ordered Zr₀.₅Ti₀.₅N in R3̄m, rhombohedral, (101̄0) slab, 3.6 Å film / LDA / surface energy σ 3.10 J/m^2
scandium copper phosphide (ScCuP₂) in P4/nmm, tetragonal, (100) slab, 3.6 Å film / MACE-MPA-0 (machine-learned potential) / surface energy σ 1.03 J/m^2